formula, space group, case, method, remark, result
InGaZnO4, P2/m, "Al on Ga's site next to N on O's site, an ordered alloy", HSE06, Al_Ga–N_O(+4) has rearranged away from the named sites; Al_Ga–N_O(+4) may not be converged, trap level E_t − E_v (4+/2+) 1.07 eV; trap depth E_c − E_t (4+/2+) 1.91 eV
diamond (C), -, H in an interstitial position, HSE06, -, trap level E_t − E_v (+/0) 1.54 eV; trap depth E_c − E_t (+/0) 3.77 eV; trap level E_t − E_v (0/−) 3.93 eV; trap depth E_c − E_t (0/−) 1.38 eV
lakargiite (CaZrO₃), -, H in an interstitial position, DD-RSH-CAM, -, trap level E_t − E_v (+/−) 5.28 eV; trap depth E_c − E_t (+/−) 1.74 eV
BiCuW₂O₈, P1̄, "F substitutional on O, atomic position 2i: 0.5, 0.73, 0.92", r2SCAN with HSE06 band edges, further charges may be stable, trap level E_t − E_v (+/0) 1.54 eV; trap depth E_c − E_t (+/0) 0.81 eV
Ca₂SnO₄, Imma, "Li substitutional on Ca, Wyckoff position 4e at (0, 0.25, 0.61)", r2SCAN with HSE06 band edges, further charges may be stable, trap level E_t − E_v (0/−) 1.11 eV; trap depth E_c − E_t (0/−) 2.63 eV
NaDySe₂, R3̄m, H in an interstitial position, DD-RSH-CAM, 4f levels left out, trap level E_t − E_v (+/−) 1.86 eV; trap depth E_c − E_t (+/−) 1.24 eV
ordered CuAlTe₁.₅S₀.₅, C2, vacancy on the Cu sublattice, HSE06, -, trap level E_t − E_v (0/−) 0.06 eV; trap depth E_c − E_t (0/−) 2.00 eV
CaIr₂P₂, P3₂21, Ge substitutional on P, HSE06, -, trap level E_t − E_v (0/−) 0.00 eV; trap depth E_c − E_t (0/−) 0.72 eV
Ca3AsN, Pnma, "Ca vacancy, site 8d at 0.22 0.02 0.72", r2SCAN with HSE06 band edges, further charges may be stable, trap level E_t − E_v (−/2−) 0.18 eV; trap depth E_c − E_t (−/2−) 1.52 eV
SrLu₂O₄, Pnma, "vacancy on the O sublattice, direct coordinates 0.48 0.25 0.28, Wyckoff symbol 4c", HSE06, further charges may be stable, trap level E_t − E_v (2+/+) 2.81 eV; trap depth E_c − E_t (2+/+) 2.49 eV; trap level E_t − E_v (+/0) 3.95 eV; trap depth E_c − E_t (+/0) 1.35 eV
MgSnSb₂, I4̄2d, Sb on the Sn site, HSE06, -, trap level E_t − E_v (+/0) 0.84 eV; trap depth E_c − E_t (+/0) 0.18 eV
CaYCuTeSe₂, Cmcm, N substitutional on Se, r2SCAN+rVV10 with HSE06 band edges, -, trap level E_t − E_v (0/−) 0.03 eV; trap depth E_c − E_t (0/−) 1.44 eV